Formula & Symmetry & Method & Electric field gradient V$_{zz}$ at Ga [×10²¹ V/m²] & EFG asymmetry (Ga) & Magnitude of e²qQ/h at the Ga site [MHz] & Maximum gallium nuclear quadrupole resonance (NQR) frequency [MHz] \\
\hline
Hf3Fe8Ga & R3m & r2SCAN & -0.41 & 0.00 & 1.70 & 0.850 \\